First-principles data

Ti2InC (P63/mmc), (10-11) surface, ending in Ti over C and, on the other side, ending in In over Ti and C by r²SCAN -> mean surface energy 2.03 J/m², mean tensile surface stress averaged over directions 1.8 N/m